Calculated properties

According to r2SCAN, WRh3Zn2 (P4/mmm) has a plasma frequency of 6.00 eV, a rms Fermi velocity of 5.83 ×10⁵ m/s, a resistivity times mean free path of 8.67 ×10⁻¹⁶ Ω m², a lowest plasma frequency of 4.61 eV, a highest plasma frequency of 6.58 eV and a resistivity times mean free path along best axis of 7.11 ×10⁻¹⁶ Ω m².

According to r²SCAN+rVV10, Sr3Sb5 (P-1) has a plasma frequency of 3.69 eV, a rms Fermi velocity of 7.17 ×10⁵ m/s, a resistivity times mean free path of 28.6 ×10⁻¹⁶ Ω m², a lowest plasma frequency of 1.39 eV, a highest plasma frequency of 5.35 eV and a resistivity times mean free path along best axis of 14.8 ×10⁻¹⁶ Ω m².

According to r2SCAN, monoclinic manganese indium chromium sulfide (MnIn2Cr2S6) (C2/m, monoclinic) has a plasma frequency of 1.26 eV, a rms Fermi velocity of 3.41 ×10⁵ m/s, a resistivity times mean free path of 121 ×10⁻¹⁶ Ω m², a lowest plasma frequency of 0.57 eV, a highest plasma frequency of 1.97 eV and a resistivity times mean free path along best axis of 52.2 ×10⁻¹⁶ Ω m².

According to r²SCAN+rVV10, BaSr3Pt (Pmn21) has a plasma frequency of 1.69 eV, a rms Fermi velocity of 3.07 ×10⁵ m/s, a resistivity times mean free path of 56.5 ×10⁻¹⁶ Ω m², a lowest plasma frequency of 1.25 eV, a highest plasma frequency of 2.04 eV and a resistivity times mean free path along best axis of 39.7 ×10⁻¹⁶ Ω m².

According to r2SCAN, BaRh2GaAs (I4mm) has a plasma frequency of 3.08 eV, a rms Fermi velocity of 5.54 ×10⁵ m/s, a resistivity times mean free path of 30.2 ×10⁻¹⁶ Ω m², a lowest plasma frequency of 2.63 eV, a highest plasma frequency of 3.81 eV and a resistivity times mean free path along best axis of 24.2 ×10⁻¹⁶ Ω m².

According to r2SCAN, Hf2TiIr2In3 (Amm2) has a plasma frequency of 2.38 eV, a rms Fermi velocity of 3.81 ×10⁵ m/s, a resistivity times mean free path of 36.3 ×10⁻¹⁶ Ω m², a lowest plasma frequency of 1.64 eV, a highest plasma frequency of 3.27 eV and a resistivity times mean free path along best axis of 20.8 ×10⁻¹⁶ Ω m².

According to r2SCAN, MgPt2Al9 (I41/amd) has a plasma frequency of 3.50 eV, a rms Fermi velocity of 6.03 ×10⁵ m/s, a resistivity times mean free path of 25.6 ×10⁻¹⁶ Ω m², a lowest plasma frequency of 3.16 eV, a highest plasma frequency of 3.66 eV and a resistivity times mean free path along best axis of 23.0 ×10⁻¹⁶ Ω m².

At the r2SCAN level, ScCuIn2 (I4/mmm) shows a plasma frequency of 4.68 eV, a rms Fermi velocity of 7.74 ×10⁵ m/s, a resistivity times mean free path of 17.9 ×10⁻¹⁶ Ω m², a lowest plasma frequency of 3.28 eV, a highest plasma frequency of 5.24 eV and a resistivity times mean free path along best axis of 14.6 ×10⁻¹⁶ Ω m².

According to r2SCAN, tetragonal Zr-Cu-Ga compound Zr2Cu2Ga (P4/mbm, tetragonal) has a plasma frequency of 3.00 eV, a rms Fermi velocity of 3.02 ×10⁵ m/s, a resistivity times mean free path of 17.6 ×10⁻¹⁶ Ω m², a lowest plasma frequency of 2.31 eV, a highest plasma frequency of 4.04 eV and a resistivity times mean free path along best axis of 9.89 ×10⁻¹⁶ Ω m².

According to r2SCAN, monoclinic silver nickel selenide (AgNiSe3) (C2/m, monoclinic) has a plasma frequency of 0.65 eV, a rms Fermi velocity of 1.75 ×10⁵ m/s, a resistivity times mean free path of 230 ×10⁻¹⁶ Ω m², a lowest plasma frequency of 0.28 eV, a highest plasma frequency of 0.86 eV and a resistivity times mean free path along best axis of 141 ×10⁻¹⁶ Ω m².

At the r2SCAN level, orthorhombic La-Ir-Ga compound LaIr2Ga5 (Immm, orthorhombic) shows a plasma frequency of 4.63 eV, a rms Fermi velocity of 6.26 ×10⁵ m/s, a resistivity times mean free path of 15.1 ×10⁻¹⁶ Ω m², a lowest plasma frequency of 3.86 eV, a highest plasma frequency of 5.24 eV and a resistivity times mean free path along best axis of 12.1 ×10⁻¹⁶ Ω m².

According to r²SCAN+rVV10, rhombohedral sodium cerium protactinium selenide (Na4Ce3PaSe8) (R-3m, rhombohedral) has a plasma frequency of 0.76 eV, a rms Fermi velocity of 1.24 ×10⁵ m/s, a resistivity times mean free path of 122 ×10⁻¹⁶ Ω m², a lowest plasma frequency of 0.73 eV, a highest plasma frequency of 0.83 eV and a resistivity times mean free path along best axis of 122 ×10⁻¹⁶ Ω m².

At the r2SCAN level, monoclinic Ca-Cu-Zn compound CaCuZn11 (C2/m, monoclinic) shows a plasma frequency of 6.12 eV, a rms Fermi velocity of 7.81 ×10⁵ m/s, a resistivity times mean free path of 11.1 ×10⁻¹⁶ Ω m², a lowest plasma frequency of 5.67 eV, a highest plasma frequency of 6.91 eV and a resistivity times mean free path along best axis of 9.75 ×10⁻¹⁶ Ω m².

According to r2SCAN, cubic Y-Cu-Al compound Y12Cu6Al (Im-3, cubic) has a plasma frequency of 1.58 eV, a rms Fermi velocity of 2.31 ×10⁵ m/s and a resistivity times mean free path of 49.3 ×10⁻¹⁶ Ω m².

At the r2SCAN level, β-pyrochlore KOs2O6 shows a plasma frequency of 0.74 eV, a rms Fermi velocity of 1.27 ×10⁵ m/s and a resistivity times mean free path of 124 ×10⁻¹⁶ Ω m².

At the r2SCAN level, ScHfZnGa (F-43m) shows a plasma frequency of 3.05 eV, a rms Fermi velocity of 3.90 ×10⁵ m/s and a resistivity times mean free path of 23.1 ×10⁻¹⁶ Ω m².